First-principles data

We ran r2SCAN on the copper silicide Cu3Si (#194) and found that its average Bader charge of Cu is -0.01 e and its average Bader charge of Si is 0.02 e.